At the r2SCAN+rVV10 level, monoclinic Ga2S3 shows a hole mass in the lightest direction of 0.55 mₑ, a hole mass in the heaviest direction of 8.13 mₑ, a distance from the holes' edge to the other spin's of 0.00 eV and a holes' distance to the next band at their edge of 0.55 eV.

According to r2SCAN+rVV10, Rb2Ge2Se5 in I-42m, #121 has a hole mass in the lightest direction of 0.99 mₑ, a hole mass in the heaviest direction of 1.16 mₑ, a distance from the holes' edge to the other spin's of 0.00 eV and a holes' distance to the next band at their edge of 0.27 eV.

According to r2SCAN+rVV10, La3AgSiSe7 in P63, #173 has a hole mass in the lightest direction of 1.19 mₑ, a hole mass in the heaviest direction of 3.65 mₑ, a distance from the holes' edge to the other spin's of 0.00 eV and a holes' distance to the next band at their edge of 0.19 eV.